Computed values

Crystal & System & Theory & d_min(C_ads-Ir_surf) [Å] \\
\hline
ZnMe2 adsorbed on bare Ir(111) & coverage 0.98 per nm², reacted: split into ZnCH3 (on Ir) and CH3 (on Ir), 1 Zn-C bond opened & rev-vdW-DF2 & 2.12 \\